DFT results

a single rhodium atom on the (211) face of molybdenum was studied in PBEsol (remark: the same calculation in r2SCAN+rVV10 missed its lab check on barriers), where its hopping diffusion barrier in the easiest direction equals 0.447 eV, its hopping diffusion barrier in the second easiest direction equals 1.661 eV and its barrier for exchange with a surface atom equals 1.471 eV.
Within PBEsol, a single gold atom on the (100) face of tantalum (remark: the same calculation in r2SCAN+rVV10 missed its lab check on barriers) is found to have a hopping diffusion barrier in the easiest direction of 0.637 eV.
Within PBEsol, an isolated Mg adatom on a 1T-ZrS2 monolayer (remark: the same calculation in r2SCAN+rVV10 missed its lab check on barriers) is found to have a hopping diffusion barrier in the easiest direction of 0.652 eV.
a single fluorine atom on the (110) face of aluminum was studied in r2SCAN+rVV10 (remark: this method missed its lab check on barriers), where its hopping diffusion barrier in the easiest direction equals 0.244 eV and its hopping diffusion barrier in the second easiest direction equals 0.560 eV.
a single N atom adsorbed on clean MgO(100) was studied in HSE06//r2SCAN+rVV10 (remark: the same calculation in r2SCAN+rVV10 missed its lab check on barriers; assumes that the spin changes freely along the path), where its hopping diffusion barrier in the easiest direction equals 0.862 eV.
a single Au adatom on Ir(100) was studied in r2SCAN+rVV10 (remark: this method missed its lab check on barriers), where its hopping diffusion barrier in the easiest direction equals 0.597 eV.
Within r2SCAN+rVV10, a single gold atom on the (100) face of tungsten (remark: this method missed its lab check on barriers; the slab's magnetism may be an artefact) is found to have a hopping diffusion barrier in the easiest direction of 0.449 eV.
a single Pt atom adsorbed on clean TiC(100) was studied in rev-vdW-DF2 (remark: the same calculation in r2SCAN+rVV10 missed its lab check on barriers), where its hopping diffusion barrier in the easiest direction equals 0.397 eV.
a single germanium atom on the (100) face of copper was studied in PBEsol (remark: the same calculation in r2SCAN+rVV10 missed its lab check on barriers), where its hopping diffusion barrier in the easiest direction equals 0.727 eV and its barrier for exchange with a surface atom equals 0.764 eV.
Within r2SCAN+rVV10, a single In adatom on monolayer 1T-HfS2 (remark: this method missed its lab check on barriers; may depend on the cell and k-mesh) is found to have a hopping diffusion barrier in the easiest direction of 0.107 eV.
Within rev-vdW-DF2, a single Zr adatom on the bare anatase TiO2(101) surface (remark: the same calculation in r2SCAN+rVV10 missed its lab check on barriers; the adatom is metastable, as it's lower once it enters or rearranges the surface) is found to have a hopping diffusion barrier in the easiest direction of 1.743 eV.
Within r2SCAN+rVV10, one Hf adatom on a bare (010)-oriented NiSi surface (Pnma cell with its shortest axis along b) (remark: this method missed its lab check on barriers; a lower site may have been missed; the adatom is metastable, as it's lower once it enters or rearranges the surface; it may sink or react before it hops; the thin slab distorts; the surface is metastable, as it has a lower form) is found to have a hopping diffusion barrier in the easiest direction of 0.592 eV.
Within r2SCAN+rVV10, a single Bi adatom on 1L-WSe2 (remark: this method missed its lab check on barriers) is found to have a hopping diffusion barrier in the easiest direction of 0.016 eV.
a single In_ad on bare, dimerized Ge(100) (buckled, p(2×2)) was studied in rev-vdW-DF2 (remark: the same calculation in r2SCAN+rVV10 missed its lab check on barriers; the search for paths was incomplete), where its hopping diffusion barrier in the easiest direction equals 0.255 eV and its hopping diffusion barrier in the second easiest direction equals 0.344 eV.
a single oxygen atom on the (100) face of rhodium was studied in r2SCAN+rVV10 (remark: this method missed its lab check on barriers; the program warned about an electronic state), where its hopping diffusion barrier in the easiest direction equals 0.256 eV.
one Ir atom adsorbed on the Ag(111) slab with an applied equibiaxial tensile strain of 1.5% was studied in RPBE (remark: not checked against measurements; functionals disagree on its spin), where its hopping diffusion barrier in the easiest direction equals 0.064 eV and its barrier for exchange with a surface atom equals 0.580 eV.
a single Ir adatom on 1L-WS2 was studied in HSE06//r2SCAN+rVV10 (remark: the same calculation in r2SCAN+rVV10 missed its lab check on barriers), where its hopping diffusion barrier in the easiest direction equals 0.934 eV.
Ni/H/Si(100)-(2×1) (single Ni adatom, one H per dimer atom) was studied in PBEsol (remark: the same calculation in r2SCAN+rVV10 missed its lab check on barriers; the adatom is metastable, as it's lower once it enters or rearranges the surface; it may sink or react before it hops; it lies within the top layers, so is no ordinary adatom; the saddle lies beneath the surface), where its hopping diffusion barrier in the easiest direction equals 0.795 eV.
Within PBEsol, a single Sn adatom on Mg(0001) (remark: the same calculation in r2SCAN+rVV10 missed its lab check on barriers) is found to have a hopping diffusion barrier in the easiest direction of 0.058 eV.
Within r2SCAN+rVV10, a single Au atom adsorbed on Ti(0001) at a biaxial strain of −1.5% (remark: not checked against measurements) is found to have a hopping diffusion barrier in the easiest direction of 0.075 eV.
a single W adatom on a coherently strained Pt bilayer on a substrate of Ru(0001) was studied in PBEsol (remark: not checked against measurements; the adatom is metastable, as it's lower once it enters or rearranges the surface; the added element's arrangement is assumed), where its hopping diffusion barrier in the easiest direction equals 0.156 eV.
Within r2SCAN+rVV10, a single Y adatom on monolayer 1T-SnS2 (remark: this method missed its lab check on barriers; the search for paths was incomplete; may depend on the cell and k-mesh) is found to have a hopping diffusion barrier in the easiest direction of 1.026 eV.
a single tantalum atom on the (0001) face of hafnium was studied in PBEsol (remark: the same calculation in r2SCAN+rVV10 missed its lab check on barriers), where its hopping diffusion barrier in the easiest direction equals 0.095 eV.